DFT results

substrate-free film of 8 cation planes cut parallel to (100) from a halite-type MgO crystal (Fm-3m), 2×2 cell, with 1 × (O replaced by 2 Cl) on each face per 35 Å² cell | r2SCAN+rVV10 (remark: the same calculation in HSE06 missed its lab check; the k-mesh can miss a band edge) | ionization energy from the bulk VBM averaged over both surfaces: 8.61 eV
wurtzite-type GaN with Sc substituting 33.3% of the cations in c-axis-oriented columns, no applied stress or strain, modeled with a Ga₃₂Sc₁₆N₄₈ cell | r2SCAN (remark: not checked against measurements) | static dielectric constant in the c-plane, strain-clamped: 10.76 | c-axis static dielectric constant, strain-clamped: 12.73
gas-phase reaction SiCl3CH3 → CH3 + SiCl3 | a collision-limit estimate on ωB97M(2)//PBE0-D3(BJ) with Lindemann falloff (remark: not checked against measurements) | log k upper limit (base 10, k in s⁻¹) at 300 °C and 100 Pa N₂: -17.9
ideal flat Cu-terminated CuAl(001) surface of the C2/m phase, free of adsorbates, cut with its top layer 1.33 Å above the next (Al/Cu) layer, primitive surface cell, cell with β = 125° | r2SCAN + Boltzmann transport (remark: this method missed its lab check on pure metals) | diffuse scattering fraction 1 - p (0 for specular scattering): 0.453 | one surface's contribution to (ρ − ρ0)d in a thick film, averaged over all current directions: 10.61 μΩ cm nm | (ρ − ρ_bulk)·d per surface of a thick film, current parallel to [010]: 5.15 μΩ cm nm | (ρ − ρ_bulk)·d per surface of a thick film, current parallel to [100]: 16.09 μΩ cm nm | surface diffuseness 1 − p of the unrelaxed structure (0 = fully specular): 0.446 | resistivity increase due to surface scattering times film thickness, per surface, for thick films with specularity set to zero: 23.45 μΩ cm nm
SiCl(ads) on tetragonal WSi₂(112), Si termination, cell cross-section 1.24 nm^2 | optB88-vdW//rev-vdW-DF2 (remark: not checked against measurements; the surface itself rearranges; at best metastable in rev-vdW-DF2) | mean formation energy per adsorbate at 9.6 per nm², referenced to SiH₄(g), HCl(g) and H₂(g): -1.04 eV
4H-SiC (P6₃mc), cadmium-on-silicon substitution, at the h site of Si, total magnetic moment 2 μ_B for q = 0 and 1 μ_B for q = -1 | DD-r2SCAN (remark: such values missed their lab check) | 0 K emission peak width (FWHM) for capture of a CBM electron by the 0 charge state: 0.37 eV | PL band width W(0 K) for hole capture by the -1 state: 0.33 eV
SiCl₂ on the Co/Si-terminated (100) surface of CoSi | rev-vdW-DF2 (remark: this method missed its lab check) | E_ads (negative if bound): -2.42 eV | formation energy relative to HCl(g), SiH₄(g) and H₂(g): -2.62 eV
wurtzite GaN with hafnium substituted on 18.8% of cation sites and a compensating cation-vacancy concentration of 6.25% of cation sites, fully relaxed Ga₃₆Hf₉N₄₈ supercell, one special quasi-random structure | r2SCAN (remark: not checked against measurements) | √(C33^D/ρ): 5.79 km s⁻¹
CO2 adsorbed on Al/Ir-terminated IrAl(110) | rev-vdW-DF2 | shortest O-Al distance (adsorbate O, surface Al): 1.88 Å | shortest C-Ir distance (adsorbate C, surface Ir): 2.04 Å | shortest C-Al distance (adsorbate C, surface Al): 2.35 Å | d_O–C of the adsorbed species: 1.30 Å
substitutional Sb at the Mo site 2.4 Å below the Si-terminated Mo₃Si(110) surface | rev-vdW-DF2 (remark: this method missed its lab check on pure metals; metastable, as a structure with a displaced host atom lies over 1 eV lower) | substitutional impurity formation energy (μ_Sb set by gaseous SbH₃ minus 3/2 H₂, μ_Mo by bulk solid Mo): 1.68 eV | segregation energy E_seg with respect to the same type of site at a depth of 4.1 Å (negative if this site is favoured): 0.11 eV
gas-phase dissociative ionization e⁻ + ZrEtCl2 → ZrCl2⁺ + C2H5 + 2 e⁻ | B2GP-PLYP-D3(BJ)//ωB97X-D3(BJ) (remark: not checked against measurements) | Eth (thermochemical, 0 K): 10.22 eV
α-cristobalite SiO₂(101) slab bearing 4.9 single silanols (≡Si-OH) per square nanometer of surface, band of the bend of OH bonded to Hf (mixed with the torsion of OH bonded to Si; Hf-O stretch of OH bonded to Hf; one mode per cell) at the reacting site after the step Hf-O-H* + HfCl4 → Hf-O-HfCl3* + HCl (earlier: HfCl4 binds at O-H and loses Cl as HCl, then H2O replaces the grafted group's Cl with OH, releasing HCl (three times)), supercell cross-section 1.6 nm² | PBEsol (remark: not checked against measurements; the product may have lower forms) | infrared intensity I⊥ (per cell, field perpendicular to the surface plane): 6.7 km/mol
a shorted capacitor of wurtzite AlN (0001) between O-ended RuO2(100) electrodes, 8 cation planes thick, rutile RuO2 strained to fit the film, single domain, planes counted from the interface that the polarization points away from | r2SCAN+rVV10 (remark: not checked against measurements; an electrode reconstructed; an interface reacted) | out-of-plane polar off-centering of cations relative to anions in cation plane 1: 1.21 Å | out-of-plane polar off-centering of cations relative to anions in cation plane 2: 0.56 Å | out-of-plane polar off-centering of cations relative to anions in cation plane 3: 0.56 Å | out-of-plane polar off-centering of cations relative to anions in cation plane 4: 0.56 Å | out-of-plane polar off-centering of cations relative to anions in cation plane 5: 0.56 Å | out-of-plane polar off-centering of cations relative to anions in cation plane 6: 0.56 Å
Si4O5N2 on Si(001), O atom (bonded to 3 Si at 1.77 to 1.80 Å; 0.2 Å from the defect's centre; 3.6 Å into the amorphous Si4O5N2 from the interface) at an N vacancy (charge +1; 3.7 Å into the amorphous Si4O5N2 from the interface) in a stack | r2SCAN ΔSCF on HSE06 geometries (remark: atoms' shifts narrowly missed their lab check; one small model of the interface; atoms move off their sites) | ΔBE (O 1s, same atom, with defect minus without): 3.28 eV
HfI₄ + cyclo-(OSiH₂OSiH₂) → Hf(OSiH₂OSiH₂I)I₃ transition state (gas phase), singlet path; second reactant: a molecular model of a siloxane ring of two Si; surface modeled: silica | ωB97X-D3(BJ) | d(Hf–I) of the breaking bond: 2.88 Å | Mayer bond order of the scissile hafnium–iodine bond: 0.59 | d(Si–O) of the breaking bond: 2.00 Å | Mayer bond order of the scissile silicon–oxygen bond: 0.48 | Hf-O distance (forming bond): 2.04 Å | Mayer bond index for the forming Hf-O bond: 0.67
isolated neutral Nb–Ir atom pair, lowest state identified, negative values mean the iridium end is negative | scalar-relativistic r2SCAN | dipole moment at R = 1.4 Å: -0.73 D | dipole moment at R = 1.5 Å: -0.78 D | dipole moment at R = 1.6 Å: -0.86 D | dipole moment at R = 1.8 Å: -1.23 D | dipole moment at R = 2 Å: -1.89 D
[RuF₃(H₂O)₃]⁺(aq), octahedral coordination, spin triplet | B3LYP-D4/C-PCM with no outer waters | max. harmonic vib. freq.: 3763 cm-1
wurtzite AlN with hafnium substituted on 6.25% of cation sites and a compensating cation-vacancy concentration of 2.08% of cation sites, (0001) monodomain film, in-plane biaxial strain -2%, a single quasi-random Al₄₄Hf₃N₄₈ configuration | r2SCAN+rVV10 (remark: not checked against measurements) | e33: 1.28 C m⁻² | e31: -0.67 C m⁻² | e15: -0.47 C m⁻² | effective thin-film piezoelectric coefficient e31,f: -1.05 C m⁻²
interstitial O in a stack of monoclinic HfO2(010) between Mo(110) electrodes with 5.6 more O per nm², 3.8 Å from the electrode's outer plane at interface 1, in the monoclinic HfO2, 9.4×10¹³ per cm² | LAK (remark: one site in one model; the defect moves or rebonds away from this site; only its sign was checked against measurements) | Δφbn (positive if EWF rises): 0.03 eV
uncovered Ru(0001) surface, reaction NMe2* + H* → HNMe2 (ligand's removal by adsorbed hydrogen; following HNMe2 → NMe2* + H*), periodic surface cell, 1.01 nm² | transition-state theory on RPBE//r2SCAN+rVV10 (remark: not checked against measurements; the products lie above the transition state) | base-10 logarithm of the barrier-crossing rate constant in s⁻¹ at 100 °C: -1.2 | base-10 logarithm of the barrier-crossing rate constant in s⁻¹ at 200 °C: 2.0 | base-10 logarithm of the barrier-crossing rate constant in s⁻¹ at 300 °C: 4.1 | base-10 logarithm of the barrier-crossing rate constant in s⁻¹ at 400 °C: 5.6
polar orthorhombic Hf₀.₅Zr₀.₅O₂ (space group 29) with cation-site Co at 9.38% and compensating O vacancies on 4.69% of the O sublattice, fully relaxed Zr₁₅Hf₁₄Co₃O₆₁ supercell, one special quasi-random structure | r2SCAN | mean static dielectric constant at fixed strain: 24.9 | εaa(0) at fixed strain, a being the long axis: 20.5 | static dielectric constant along b at fixed strain: 25.3 | static dielectric constant along the polar c axis at fixed strain: 28.9
Al(CH₃CH(CH₃)O)(C₂H₅)(ad) dissociation to Al(CH₃CH(CH₃)O)(ad) + C₂H₅(ad) over Al₃Ti(110) with Al termination | harmonic transition-state theory on r2SCAN+rVV10//rev-vdW-DF2 (remark: the same calculation in rev-vdW-DF2 missed its lab check on barriers) | log10 k_fwd (s⁻¹) at 200 °C: 3.3 | log10 k_fwd (s⁻¹) at 300 °C: 5.2 | log10 k_fwd (s⁻¹) at 400 °C: 6.4 | lg(k_rev/s⁻¹) at 300 °C, site-normalised, unit coverages: 13.0
ZnInGaO₄ (R3m), silicon-on-gallium substitution, ordered structure, +1 charge state, defect concentration 1×10²⁰ cm⁻³, electron-phonon scattering neglected | PBEsol (partly with r2SCAN force constants) + T-matrix and Boltzmann transport (remark: the same calculation in r2SCAN missed its lab check on dopants that give free carriers; the real, disordered material conducts heat much less well) | average phonon-defect relaxation rate 1/τ at 0.5 THz, mass mismatch only: 0.0022 ns⁻¹ | average phonon-defect relaxation rate 1/τ at 1 THz, mass mismatch only: 0.033 ns⁻¹ | average phonon-defect relaxation rate 1/τ at 1.5 THz, mass mismatch only: 0.17 ns⁻¹ | average phonon-defect relaxation rate 1/τ at 2 THz, mass mismatch only: 0.46 ns⁻¹ | average phonon-defect relaxation rate 1/τ at 3 THz, mass mismatch only: 1.0 ns⁻¹ | average phonon-defect relaxation rate 1/τ at 4 THz, mass mismatch only: 4.1 ns⁻¹
Cl-terminated Si₀.₅Ge₀.₅(100)-(2×1) surface with one Cl per dimer atom, etch step (*Si)SiCl3 + *Ge-Cl → *Si-*Ge + SiCl4(g), where the two that stay were already bonded before the step (SiCl4 leaving, with a neighbour's Cl; once the site has reacted with 2 HCl), 1.22 nm^2 surface supercell | r2SCAN+rVV10 (remark: includes the strain of a crowded layer; one random arrangement of the alloy) | Si-Cl separation at the saddle point (bond formed in the reaction): 2.34 Å | Ge-Cl separation at the saddle point (bond broken in the reaction): 2.33 Å | Si-Si distance at the transition state, a bond that the reaction breaks: 3.41 Å | lower bound on the imaginary frequency of the first-order saddle point: 118 cm-1
a free-standing (10-11) film of 4 cation layers cut from hexagonal (P-3m1) La2O3, indexed on a 3.9 × 3.9 × 6.1 Å cell, bare | r2SCAN+rVV10 (remark: not checked against measurements) | tensile (+) or compressive (−) surface stress along the cell's 3.93 Å axis: -3.55 N/m | surface stress component perpendicular to the 3.93 Å axis (positive in tension): 1.02 N/m | absolute value of the shear surface stress τxy with x parallel to the 3.93 Å lattice vector: 0.01 N/m
the reaction CO2* → CO* + O* on Si-terminated tetragonal MoSi2(112) precovered with 12.1 O per nm², 1.24 nm² cell | RPBE//rev-vdW-DF2 (remark: the surface itself rearranges; the layer rearranges into a higher form than its reference, and a lower one may exist; the layer has a lower arrangement that the search missed; the barrier may be too high, as the path starts above the reactants' lowest state; may include a further rebuilding of the surface) | reverse barrier height, Eb,rev, from products at infinite separation on the surface: 1.28 eV
H-occupied O vacancy in amorphous Ga-Zn oxide with Ga:Zn = 1:1, 0 charge state, H–Zn and H–Ga bond lengths 1.69 and 1.70 Å, shortest H···O distance 2.59 Å | r2SCAN (remark: a learned potential made the glass) | net charge on H by Bader partitioning: -0.47 e
Nd-substituted wurtzite GaN (25% cation-site substitution), fully relaxed, single Ga₃₆Nd₁₂N₄₈ SQS, single domain | r2SCAN+rVV10 | electronic (clamped-ion) part of the piezoelectric coefficient e33: -0.93 C m⁻² | internal-strain contribution to the piezoelectric constant e33: 2.08 C m⁻² | clamped-ion elastic modulus C33: 351 GPa
Ir (Fm3̄m), freestanding (100) thin film (t = 0.77 nm), 4 atomic layers thick, top surface covered by an ordered fluorine overlayer at 6.7 atoms nm⁻², T = 300 K, current ∥ [011] | PBEsol + non-self-consistent spin-orbit coupling on rescaled r2SCAN geometries (remark: not checked against measurements) | ballistic conductance per unit width: 12.7 G₀/nm | area-specific ballistic conductance G_bal/A: 1.29 ×10¹⁵ S/m² | conductance per unit cross section relative to bulk in the ballistic limit: 0.664 | (σ/τ)/(σ/τ)_bulk at equal constant τ: 0.353 | fraction of the adsorbate-free film's ballistic conductance along the same lattice direction: 0.690
zinc blende GaN doped with 4.17% Sb on the cation sites, fully relaxed Ga₄₆Sb₂N₄₈ supercell, one special quasi-random structure | HSE06 on r2SCAN+rVV10 geometries (remark: not checked against measurements) | valence band offset relative to the wurtzite phase (anion-aligned): 0.61 eV | CBM relative to wurtzite CBM (aligned at the anions): -0.04 eV
Pd₂Si (P6̄2m), fluorine trapped by the silicon vacancy, energetically most favorable Si site | r2SCAN+rVV10 on rescaled r2SCAN geometries (remark: not checked against measurements) | base-10 logarithm of the number of vacancies per host atom needed to bind half of the fluorine atoms at 100 °C: -11.2 | base-10 logarithm of the number of vacancies per host atom needed to bind half of the fluorine atoms at 400 °C: -6.5 | base-10 logarithm of the number of vacancies per host atom needed to bind half of the fluorine atoms at 800 °C: -4.4
V_O near the a-ZrO₂/a-SiO₂ interface, 0.3 Å into the amorphous ZrO2 from interface 1, total charge 0, reaction: the O vacancy + H2 → 2 H on its cations | r2SCAN (remark: one path at one site in one model; the H2 is bound to the site; may include a change elsewhere in the stack; not checked against measurements) | ETS relative to neutral site + H₂(g): 0.58 eV | final-state energy relative to the isolated neutral site and gas-phase H₂: -0.70 eV